DFT results

Within r2SCAN, a (11-20)-oriented Ge<sub>5</sub>SSe<sub>3</sub>Te surface (R3m, No. 160) (4.0 Å film) is found to have an ionization potential of 5.11 eV.
Within LDA, a (100) film of Al2BP3 (about 7 Å thick (on the ordered crystal's own axes), with N for the outermost P) is found to have an ionization potential of 4.89 eV.
Within PBEsol, a slab cut parallel to the (100) plane of InAlO<sub>3</sub> (about 10 Å thick (on the ordered crystal's own axes), with Se for the outermost O) is found to have an ionization potential of 5.78 eV.
Within HISS, the (001) surface of Ca2CdO3 (Immm) (15.0 Å film) is found to have an ionization potential of 4.49 eV.